Calculated properties

r2SCAN meta-GGA predicts that the Zn-Cl pair (Zn on Cu's site and Cl on Cu's site) in Cu (Fm-3m) (108-site supercell, 3.60 Å apart, on lattice sites 3.57 Å apart, sharing 4 host neighbours) has a closest Cl-Cu contact of 2.61 Å and an off-center displacement of Cl of 0.01 Å.